Calculated properties

1. orthorhombic LaGaO3 in Pnma, Al substituting for Ga, 1 in 8: vdW-DF-cx (remark: doubtful: it includes the strain energy of another functional's geometry) ΔE_sub -3.19 eV
2. Ba2Au2SnAs in P-6m2, Ge substituting for As, 1 in 4: HSE06 hybrid DFT ΔE_sub 1.18 eV